DFT results

* Ba2ZrPdO6 (Fm-3m): OFR2 calculated E_g^dir 1.246 eV
* C₁₈H₈S₄ (P2₁/c, No. 14): DSH calculated E_g^dir 3.542 eV
* TiNBr (R3̄m, No. 166), (0001)-plane biaxial strain: -0.75%: HSE06+D3(BJ) calculated E_g^dir 2.257 eV
* TlPb₂F₅ (I4/mmm, No. 139): PBEsol calculated E_g^dir 3.517 eV
* beta-acetonitrile (C₂H₃N), +1.5% [010] uniaxial strain: LDA calculated E_g^dir 6.657 eV
* C7H3ClN2O2 (P-1), +2.25% biaxial strain in the (001) plane: DD-RSH-CAM calculated E_g^dir 5.878 eV
* CdCl₂, sheet: HSE06 calculated E_g^dir 5.166 eV
* C₂N₂Se₃ (Pnma, No. 62): HSE06+D3(BJ) calculated E_g^dir 2.962 eV, harmonic average of the effective mass of holes over crystal directions 1.312 mₑ
* Si₂H₇NS (Cc, No. 9), +1.5% (001) biaxial strain, out-of-plane dimension fixed: DD-r2SCANH calculated E_g^dir 5.300 eV
* LiHfPtGa (F-43m): rSCAN calculated E_g^dir 2.269 eV
* AgYS₂ (Amm2, No. 38): HSE06 calculated E_g^dir 2.751 eV
* SrPbSnO₄ (Cmcm, No. 63), lattice parameters set to SrCaSnO₄ values: evGW0@PBEsol calculated E_g^dir 4.135 eV
* ordered BiSbS₀.₅Te₂.₅ (P2/m, No. 10): HSE06+D3 calculated E_g^dir 0.479 eV
* Sr4Ca2SnGeS8 (C2/m): HSE06 calculated E_g^dir 2.572 eV
* C2H8AtN (C2/m): HSE06+D3 calculated E_g^dir 4.838 eV, harmonic average of the effective mass of holes over crystal directions 1.527 mₑ
* Cu2CdIn2Se5 (Cm), +0.8% biaxial strain in the (001) plane: PBE0 calculated E_g^dir 1.238 eV